Calculated properties

amorphous InGaZnO4 with a low mass density of 5.53 g cm⁻³, metal with a share of the trapped electrons at interstitial H (charge -1; with two electrons trapped on metals); r²SCAN (remark: such values missed their lab check, which had only other elements; a learned potential made the glass; some sites may ionize in a larger cell; some sites aren't minima in HSE06; most sites include a lasting rearrangement of the glass; most sites are probably less stable than at charge +1); size of the quadrupole coupling C_Q of ¹¹⁵In (mean over 38 sites where that is In) 267 MHz; size of the quadrupole coupling C_Q of ¹¹⁵In (lowest of 38 sites where that is In) 110 MHz; size of the quadrupole coupling C_Q of ¹¹⁵In (highest of 38 sites where that is In) 572 MHz; scatter (1σ) of the size of the quadrupole coupling C_Q of ¹¹⁵In (over 38 sites where that is In) 99 MHz; size of the quadrupole coupling C_Q of ¹¹⁵In (mean over the 10 sites where it's bonded to 3 O) 307 MHz; size of the quadrupole coupling C_Q of ¹¹⁵In (mean over the 22 sites where it's bonded to 4 O) 250 MHz